DFT results

Calculations on the Ru/o-Hf0.5Zr0.5O2/Ru stack in short circuit ((111)-oriented Pca2_1 film, (0001)-oriented metal) (6 cation planes thick, ordered alloy, hcp Ru strained to fit the film, single domain, polarization counted from cubic fluorite, with Ga in place of all the outermost cations and 1/2 O removed for each outermost cation at its top interface, polarized away from the top interface) with PBEsol on r²SCAN+rVV10 geometries (remark: the same calculation in HSE06 missed its lab check) yield an electron barrier (interface that the polarization points away from) of 1.92 eV, an electron barrier (interface that the polarization points toward) of 1.75 eV, a hole barrier (interface that the polarization points away from) of 2.02 eV and a hole barrier (interface that the polarization points toward) of 2.20 eV. With HSE06 band edges on the r²SCAN+rVV10 line-up, we obtain for a shorted capacitor of polar (Pca21) ZrO2 (001) between W(110) electrodes (8 cation planes thick, bcc W strained to fit the film, abrupt single-domain model, polarization counted from cubic fluorite, with 1 O removed for each outermost cation at its top interface, polarized away from the top interface) (remark: this method missed its lab check) an electron barrier (interface that the polarization points away from) of 1.70 eV, an electron barrier (interface that the polarization points toward) of 2.33 eV, a hole barrier (interface that the polarization points away from) of 3.86 eV and a hole barrier (interface that the polarization points toward) of 3.23 eV. With r²SCAN+rVV10, we obtain for a wurtzite-phase GaN (0001) layer between two grounded V-terminated VN (111) contacts (8 cation planes thick, rock-salt VN strained to fit the film, single domain) (remark: the same calculation in HSE06 missed its lab check; an interface reacted; carriers spilled into the film in r2SCAN+rVV10, so barriers and fields reflect a pinned band edge, not the interface; in GaN, electron barriers came out too high and hole barriers too low) an electron barrier (interface that the polarization points away from) of -0.74 eV, an electron barrier (interface that the polarization points toward) of 1.48 eV, a hole barrier (interface that the polarization points away from) of 3.02 eV and a hole barrier (interface that the polarization points toward) of 0.79 eV. With PBEsol with a finer k-mesh on r²SCAN+rVV10 geometries, we obtain for the TiN/o-Hf0.5Zr0.5O2/TiN stack in short circuit ((001)-oriented Pca2_1 film, Ti-terminated (111) electrodes) (8 cation planes thick, ordered alloy, rock-salt TiN strained to fit the film, abrupt single-domain model, polarization counted from cubic fluorite, with 1 O removed for each outermost cation at its top interface, polarized toward the top interface) (remark: the same calculation in HSE06 missed its lab check; a band edge is near the Fermi level in r2SCAN+rVV10, so carriers may spill into the film; electrons in the film probably pin an interface's barrier) an electron barrier (interface that the polarization points toward) of 0.16 eV. Calculations on a short-circuited capacitor of tetragonal P4mm PbZr0.5Ti0.5O3(001) with Ir-terminated IrAl(001) electrodes (16 cation planes thick, ending in (Zr,Ti)O2 below and PbO above, ordered alloy, CsCl-type IrAl strained to fit the film, abrupt single-domain model, polarized toward the top interface) with r²SCAN+rVV10 (remark: the same calculation in HSE06 missed its lab check; the electrode is strained by up to 5.7%; sensitive to the k-mesh) yield an electron barrier (interface that the polarization points away from) of 1.30 eV, an electron barrier (interface that the polarization points toward) of 1.22 eV, a hole barrier (interface that the polarization points away from) of 1.50 eV and a hole barrier (interface that the polarization points toward) of 1.58 eV. With spin-polarized r²SCAN+rVV10 on geometries relaxed without spin, we obtain for a shorted capacitor of polar (Pca21) Hf0.5Zr0.5O2 (001) on Ti-ended TiN(111) and under W(110) (8 cation planes thick, ordered alloy, rock-salt TiN and bcc W strained to fit the film, abrupt single-domain model, polarization counted from cubic fluorite, polarized away from the top interface) (remark: the same calculation in HSE06 missed its lab check; the film became distorted at an interface) an electron barrier (interface that the polarization points away from) of 1.40 eV and an electron barrier (interface that the polarization points toward) of 0.38 eV. Calculations on a shorted capacitor of polar (Pca21) Hf0.5Zr0.5O2 (001) on Ti-ended TiN(111) and under Ta-ended TaN(111) (8 cation planes thick, ordered alloy, rock-salt TiN and rock-salt TaN strained to fit the film, abrupt single-domain model, polarization counted from cubic fluorite, polarized toward the top interface) with r²SCAN+rVV10 (remark: the same calculation in HSE06 missed its lab check) yield an electron barrier (interface that the polarization points away from) of 1.02 eV, an electron barrier (interface that the polarization points toward) of 1.80 eV, a hole barrier (interface that the polarization points away from) of 3.61 eV and a hole barrier (interface that the polarization points toward) of 2.82 eV. With HSE06 band edges on the r²SCAN+rVV10 line-up, we obtain for a wurtzite Al0.67Sc0.33N(0001) capacitor with short-circuited Mo(110) electrodes (8 cation planes thick, ordered alloy with zigzag chains of the rarer cation, bcc Mo strained to fit the film, abrupt single-domain model, with 1 N removed and 1 O added for each outermost cation at its top interface, polarized toward the top interface) (remark: this method missed its lab check) an electron barrier (interface that the polarization points away from) of 1.20 eV, an electron barrier (interface that the polarization points toward) of 1.23 eV, a hole barrier (interface that the polarization points away from) of 2.91 eV and a hole barrier (interface that the polarization points toward) of 2.88 eV. Calculations on a wurtzite Al0.86B0.14N(0001) capacitor with shorted MoSi2(110) electrodes (8 cation planes thick, ordered alloy with zigzag chains of the rarer cation, tetragonal MoSi2 strained to fit the film, abrupt single-domain model) with RPBE on r²SCAN+rVV10 geometries (remark: the same calculation in HSE06 missed its lab check; an electrode reconstructed) yield an electron barrier (interface that the polarization points away from) of 2.51 eV, an electron barrier (interface that the polarization points toward) of 2.18 eV, a hole barrier (interface that the polarization points away from) of 2.00 eV and a hole barrier (interface that the polarization points toward) of 2.33 eV. With PBEsol with a finer k-mesh on r²SCAN+rVV10 geometries, we obtain for a short-circuited TiB2(0001)/Ga0.67Sc0.33N(0001)/TiB2(0001) capacitor with a wurtzite film and B-terminated electrodes (8 cation planes thick, ordered alloy with zigzag chains of the rarer cation, AlB2-type TiB2 strained to fit the film, single domain) (remark: the same calculation in HSE06 missed its lab check; the electrode is strained by up to 5.3%; an electrode reconstructed; an interface reacted) an electron barrier (interface that the polarization points away from) of 1.47 eV, an electron barrier (interface that the polarization points toward) of 2.27 eV, a hole barrier (interface that the polarization points away from) of 1.55 eV and a hole barrier (interface that the polarization points toward) of 0.75 eV. Calculations on a short-circuited capacitor of orthorhombic Pca2_1 Hf0.5Zr0.5O2(001) with ZrN(001) electrodes (8 cation planes thick, ordered alloy, rock-salt ZrN strained to fit the film, abrupt single-domain model, polarization counted from cubic fluorite) with TASK on r²SCAN+rVV10 geometries (remark: the same calculation in HSE06 missed its lab check) yield an electron barrier (interface that the polarization points away from) of 1.32 eV, an electron barrier (interface that the polarization points toward) of 1.31 eV, a hole barrier (interface that the polarization points away from) of 4.02 eV and a hole barrier (interface that the polarization points toward) of 4.03 eV. With RPBE on r²SCAN+rVV10 geometries, we obtain for a wurtzite AlN(0001) capacitor with short-circuited Pt(111) electrodes (8 cation planes thick, fcc Pt strained to fit the film, abrupt single-domain model, with 1/3 H added for each outermost cation at its top interface, polarized away from the top interface) (remark: the same calculation in HSE06 missed its lab check; an electrode reconstructed) an electron barrier (interface that the polarization points away from) of 2.93 eV, an electron barrier (interface that the polarization points toward) of 3.03 eV, a hole barrier (interface that the polarization points away from) of 1.41 eV and a hole barrier (interface that the polarization points toward) of 1.31 eV. With PBEsol on r²SCAN+rVV10 geometries, we obtain for the Re/o-Hf0.5Zr0.5O2/Re stack in short circuit ((111)-oriented Pca2_1 film, (0001)-oriented metal) (6 cation planes thick, ordered alloy, hcp Re strained to fit the film, abrupt single-domain model, polarization counted from cubic fluorite) (remark: the same calculation in HSE06 missed its lab check) an electron barrier (interface that the polarization points away from) of 1.40 eV, an electron barrier (interface that the polarization points toward) of 1.55 eV, a hole barrier (interface that the polarization points away from) of 2.61 eV and a hole barrier (interface that the polarization points toward) of 2.47 eV. Calculations on the IrO2/o-Hf0.5Zr0.5O2/IrO2 stack in short circuit ((001)-oriented Pca2_1 film, O-terminated (100) electrodes) (10 cation planes thick, ordered alloy, rutile IrO2 strained to fit the film, abrupt single-domain model, polarization counted from cubic fluorite) with PBEsol with a finer k-mesh on r²SCAN+rVV10 geometries (remark: the same calculation in HSE06 missed its lab check; the film became distorted at an interface) yield an electron barrier (interface that the polarization points away from) of 3.14 eV, an electron barrier (interface that the polarization points toward) of 1.27 eV, a hole barrier (interface that the polarization points away from) of 0.87 eV and a hole barrier (interface that the polarization points toward) of 2.75 eV. With r²SCAN+rVV10, we obtain for the Mo/o-HfO2/Mo stack in short circuit ((001)-oriented Pca2_1 film, (110)-oriented metal) (8 cation planes thick, bcc Mo strained to fit the film, abrupt single-domain model, polarization counted from cubic fluorite, with 1/2 O removed and 1/2 N added for each outermost cation at its top interface, polarized toward the top interface) (remark: the same calculation in HSE06 missed its lab check) an electron barrier (interface that the polarization points away from) of 1.82 eV, an electron barrier (interface that the polarization points toward) of 1.52 eV, a hole barrier (interface that the polarization points away from) of 3.14 eV and a hole barrier (interface that the polarization points toward) of 3.43 eV. Calculations on a shorted capacitor of wurtzite Al0.75Y0.25N (0001) between Ni(111) electrodes (8 cation planes thick, ordered alloy with zigzag chains of the rarer cation, fcc Ni strained to fit the film, abrupt single-domain model) with RPBE on r²SCAN+rVV10 geometries (remark: the same calculation in HSE06 missed its lab check) yield an electron barrier (interface that the polarization points away from) of 1.18 eV, an electron barrier (interface that the polarization points toward) of 1.58 eV, a hole barrier (interface that the polarization points away from) of 1.66 eV and a hole barrier (interface that the polarization points toward) of 1.27 eV. Calculations on the Mo/o-ZrO2/Mo stack in short circuit ((001)-oriented Pca2_1 film, (110)-oriented metal) (8 cation planes thick, bcc Mo strained to fit the film, abrupt single-domain model, polarization counted from cubic fluorite, with 1/2 O added for each outermost cation at its top interface, polarized away from the top interface) with LDA on r²SCAN+rVV10 geometries (remark: the same calculation in HSE06 missed its lab check) yield an electron barrier (interface that the polarization points away from) of 1.00 eV, an electron barrier (interface that the polarization points toward) of 1.19 eV, a hole barrier (interface that the polarization points away from) of 2.79 eV and a hole barrier (interface that the polarization points toward) of 2.61 eV. With HSE06 band edges on the r²SCAN+rVV10 line-up, we obtain for a short-circuited metal/ferroelectric/metal stack of wurtzite Al0.67Sc0.33N (0001) on W(110), topped by Al(111) (8 cation planes thick, ordered alloy with zigzag chains of the rarer cation, bcc W and fcc Al strained to fit the film, abrupt single-domain model, polarized toward the top interface) (remark: this method missed its lab check) an electron barrier (interface that the polarization points away from) of 1.25 eV, an electron barrier (interface that the polarization points toward) of 1.47 eV, a hole barrier (interface that the polarization points away from) of 2.96 eV and a hole barrier (interface that the polarization points toward) of 2.74 eV. With PBEsol with a finer k-mesh on r²SCAN+rVV10 geometries, we obtain for a Pca2_1 Hf0.5Zr0.5O2(111) ferroelectric capacitor with Rh(111) electrodes under short-circuit boundary conditions (6 cation planes thick, ordered alloy, fcc Rh strained to fit the film, abrupt single-domain model, polarization counted from cubic fluorite, with 1/2 O added and 1/2 H added for each outermost cation at its top interface, polarized away from the top interface) (remark: the same calculation in HSE06 missed its lab check) an electron barrier (interface that the polarization points away from) of 2.00 eV, an electron barrier (interface that the polarization points toward) of 1.94 eV, a hole barrier (interface that the polarization points away from) of 2.04 eV and a hole barrier (interface that the polarization points toward) of 2.10 eV. Calculations on a shorted capacitor of polar (Pca21) ZrO2 (111) between Ru(0001) electrodes (6 cation planes thick, hcp Ru strained to fit the film, abrupt single-domain model, polarization counted from cubic fluorite, with 1/2 H added for each outermost cation at its top interface, polarized away from the top interface) with r²SCAN+rVV10 (remark: the same calculation in HSE06 missed its lab check) yield an electron barrier (interface that the polarization points away from) of 1.73 eV, an electron barrier (interface that the polarization points toward) of 1.86 eV, a hole barrier (interface that the polarization points away from) of 2.64 eV and a hole barrier (interface that the polarization points toward) of 2.51 eV. Calculations on the W/o-Hf0.5Zr0.5O2/W stack in short circuit ((001)-oriented Pca2_1 film, (110)-oriented metal) (8 cation planes thick, ordered alloy, bcc W strained to fit the film, abrupt single-domain model, polarization counted from cubic fluorite, with Mg in place of all the outermost cations and 1 O removed for each outermost cation at its top interface, polarized away from the top interface) with PBEsol on r²SCAN+rVV10 geometries (remark: the same calculation in HSE06 missed its lab check; the film became distorted at an interface) yield an electron barrier (interface that the polarization points away from) of 2.39 eV, an electron barrier (interface that the polarization points toward) of 1.66 eV, a hole barrier (interface that the polarization points away from) of 1.68 eV and a hole barrier (interface that the polarization points toward) of 2.41 eV. With HSE06 band edges on the r²SCAN+rVV10 line-up, we obtain for the TaN/o-Hf0.5Zr0.5O2/TaN stack in short circuit ((001)-oriented Pca2_1 film, Ta-terminated (111) electrodes) (8 cation planes thick, ordered alloy, rock-salt TaN strained to fit the film, abrupt single-domain model, polarization counted from cubic fluorite, with 1 O added for each outermost cation at its top interface, polarized toward the top interface) (remark: this method missed its lab check; an electrode reconstructed) an electron barrier (interface that the polarization points away from) of 1.44 eV, an electron barrier (interface that the polarization points toward) of 1.12 eV, a hole barrier (interface that the polarization points away from) of 4.34 eV and a hole barrier (interface that the polarization points toward) of 4.66 eV. Calculations on a shorted capacitor of wurtzite Zn0.67Mg0.33O (0001) between C-ended TaC(111) electrodes (8 cation planes thick, ordered alloy with zigzag chains of the rarer cation, rock-salt TaC strained to fit the film, abrupt single-domain model) with RPBE on r²SCAN+rVV10 geometries (remark: the same calculation in HSE06 missed its lab check; a band edge is near the Fermi level in r2SCAN+rVV10, so carriers may spill into the film) yield an electron barrier (interface that the polarization points away from) of -0.88 eV, an electron barrier (interface that the polarization points toward) of 0.93 eV, a hole barrier (interface that the polarization points away from) of 2.69 eV and a hole barrier (interface that the polarization points toward) of 0.88 eV. With r²SCAN+rVV10, we obtain for a wurtzite-phase AlN (0001) layer between two grounded Ti-terminated TiN (111) contacts (8 cation planes thick, rock-salt TiN strained to fit the film, abrupt single-domain model, with 1/3 N removed for each outermost cation at its top interface, polarized toward the top interface) (remark: the same calculation in HSE06 missed its lab check; sensitive to spin) an electron barrier (interface that the polarization points away from) of 2.12 eV, an electron barrier (interface that the polarization points toward) of 1.91 eV, a hole barrier (interface that the polarization points away from) of 2.81 eV and a hole barrier (interface that the polarization points toward) of 3.02 eV.